DFT results

- NbS in P-6m2: PBEsol with the coupling to phonons γ 7.59 mJ/(mol K²)
- PdTl2 in I4/mcm: PBEsol with the coupling to phonons γ 4.61 mJ/(mol K²)